DFT results

Within the study of a defect (r2SCAN+rVV10, against HSE06's band edges), Li on Be's site in Cd4BeTe5 (I-4) is found to have an E_f(defect) at EF = (EV + EC)/2 for the most favorable chemical potentials of 0.10 eV and a defect formation energy at mid-gap on the lowest-energy site under the most favorable growth conditions of 0.10 eV.

Within DD-r2SCANH with spin-orbit coupling, orthorhombic Ti3W2O12 (Pbcn, orthorhombic) is found to have a calculated bandgap of 4.56 eV.